Calculated properties

Nb3Au (space group P4/mmm)
functional: PBEsol
density of states within about 0.4 eV of the Fermi level: 0.898 states/eV per atom

monoclinic Fe2RuCo5Ni2 (space group Cm)
functional: PBEsol
density of states within about 0.4 eV of the Fermi level: 1.285 states/eV per atom
spin polarisation near the Fermi level: -17.84 %
largest spin moment on one atom: 2.331 μB
energy of mixing from Fe3Co5Ni2 and Ru3Co5Ni2 in the Cm structure: 6.428 meV/atom

tetragonal VW2MoSi8 (space group P4/mmm), Ge at the Si position (next to 5 Si, 4 V and 1 W), 1-in-32 replacement
functional: r2SCAN+D3(BJ)
substitution energy: 0.7 eV

tetragonal Hf2Ge (space group I4/mcm), Be at the Ge position, 12.5% Be doping
functional: LDA (VWN)
density of states within about 0.4 eV of the Fermi level: 0.628 states/eV per atom

monoclinic YSc4AlN6 (space group Cm), neutral Y on the Sc site (site 2 of 4), 24-atom simulation cell, with respect to the elemental phases
functional: r²SCAN
formation energy: 1.1 eV

Mg9AlPd4Cu2 (space group P1), far pair
functional: PBEsol
remark: doubtful: the reference from which the result counts may be unsound
interaction energy of the pair (negative for attraction): 0.088 eV

monoclinic Y6SbTe3S2 (space group C2/m), neutral native Y interstitial, supercell of 36 atoms
functional: LDA
density of states within about 0.4 eV of the Fermi level: 0.464 states/eV per atom

monoclinic SrIr4Zn8 (space group C2/m), neutral Ir vacancy, supercell of 26 atoms
functional: r²SCAN
density of states within about 0.4 eV of the Fermi level: 0.373 states/eV per atom

tetragonal W2IrRh (space group I4/mmm), neutral W on the Rh site, supercell of 32 atoms
functional: r²SCAN
density of states within about 0.4 eV of the Fermi level: 0.525 states/eV per atom

orthorhombic BaMg5Al2 (space group Immm), Zn at the Al position, 1-in-16 replacement
functional: PBEsol
density of states within about 0.4 eV of the Fermi level: 0.445 states/eV per atom

HfPtNi4 (space group F-43m), neutral Ni vacancy, 24-atom cell, from the pure elements
functional: r²SCAN
formation energy: 1.5 eV

rhombohedral Rh3In4 (space group R-3m), (10-11) slab, 11.5-Å-thick slab
functional: HSE12s
remark: doubtful: it includes the strain energy of another functional's geometry
surface energy: 1.4 J/m²

triclinic Sn5Si6Ge (space group P1)
functional: mBEEF
theoretical band gap: 0.0 eV

cubic Be7FeCu8 (space group Fd-3m), two widely spaced dopants
functional: SOGGA
density of states within about 0.4 eV of the Fermi level: 0.394 states/eV per atom
spin polarisation near the Fermi level: -33.51 %
net spin moment of the cell: 3.68 μB
largest spin moment on one atom: 1.968 μB

monoclinic TaTe3 (space group P21/m), neutral native Ta interstitial, 32-atom host supercell, Ta-rich regime
functional: rVV10
remark: doubtful
formation energy: 1.3 eV

Ti6Ga2C (space group Fm-3m), Si substituting for Ga, 1 in 8
functional: optPBE-vdW
remark: doubtful: the average over energy may be far from the value at the Fermi level itself, and can even change the other way
spin polarisation near the Fermi level: -0.92 %

orthorhombic Cu2GeS3 (space group Imm2), As at the S position (next to 3 Cu and 1 Ge), 1-in-15 replacement
functional: HSE06
substitution energy: 1.8 eV

tetragonal Sc3Co2Ga (space group P4/mmm), neutral Sc on the Ga site, supercell of 24 atoms
functional: PBEsol
mean outward shift of the defect site's first shell of neighbours: 0.037 Å
largest shift of a host atom: 0.083 Å

CrZrCN (space group R3m), (11-20) surface, 4.7 Å film
functional: HSE12s
remark: not the ground state; doubtful: the cells may be in different spin or electronic states, so their differences needn't come from the stated change
net magnetic moment: 0.4 μB per atom

trigonal Nb2CSTe (space group P3m1), ultrathin sheet, thickness of 3 layers
functional: LDA
remark: doubtful
work function: 6.0 eV

Fr2SnI4, (100) surface slab, ~12 Å thick, indexed on the ordered crystal's axes, outermost I replaced by Cl
functional: SCAN+rVV10
electron affinity: 3.1 eV

monoclinic BaSrAu2Sn (space group C2)
functional: PBEsol
volume: 28 Å³ per atom

orthorhombic Ba2SrS3 (space group Immm), (010) slab, 9.3-Å-thick slab
functional: PBEsol
surface energy: 0.4 J/m²

CdHgAsBr (space group Pmma), sheet, 2 layers
functional: rVV10
cleavage energy: 0.4 J/m²